First-principles data

bond-breaking attack by aqueous H2O2, whose O–O bond stays intact, on the Sc–O bond of the Sc-silicate model cluster Sc(OH)2(H2O)–OSi(OH)3 (3 further explicit waters, etchant at 1 mol/L, a path on which the metal first binds the new group) was studied in LC-ωPBE-D3(BJ)/SMD//B3LYP-D4 (remark: this method missed its lab check; the metal has fewer neighbors than in many solids, so may react far more easily than its film; the metal may hold too few waters; ωB97M-V's barriers on metals are below measured ones; forms with a further bridge, which can be much lower, were left out), where its ΔG‡(25 °C, largest rise from reactants or any earlier minimum, incl. off-path) equals 47.2 kJ/mol and its log10 of the pseudo-first-order Eyring rate constant per bond in s⁻¹ at 25 °C and 1 mol/L etchant equals 4.5.
Within LAK on r2SCAN geometries, a Ga atom (bonded to 4 O; 3.87 Å from the defect) (the higher in coupling of 2 such) at an O vacancy (charge +2; the missing O was bonded to 3 Ga; nearest metals Ga at 1.8 Å, Ga at 1.9 Å, Ga at 3.3 Å, Ga at 3.5 Å and Ga at 3.6 Å) in amorphous indium-gallium oxide (1:5 In:Ga) (remark: such values missed their lab check; a learned potential made the glass; includes a lasting rearrangement of the glass) is found to have a ⁷¹Ga NMR quadrupolar coupling parameter C_Q of -9.0 MHz.
Within HISS, near-interface V_Si in a SiO2/Si0.75Ge0.25(001) stack (Si0.75Ge0.25 strained to Si) (3.5 Å into the Si0.75Ge0.25 from interface 1, at a site bonded to 1 Ge + 3 Si) (remark: one site in one model; one charge is only metastable; the defect moves or rebonds away from this site; a nearby site is lower; a lower state of another sort isn't counted; includes a wider rearrangement of the stack; the same calculation in HSE06 missed its lab check) is found to have a defect transition level (+2/0) above EV of Si0.75Ge0.25 of -0.07 eV.
Within RPBE at r2SCAN's lattice, P on Si's site next to Ti on Si's site in β-Si3N4 (P63/m) (charge -2, C1 symmetry, local vibrational mode: the only one found about its light atoms, mostly of atoms other than the defect's P, in a phonon gap) (remark: its lab check passed, but had no case like this) is found to have a mode frequency (harmonic) of 786 1/cm.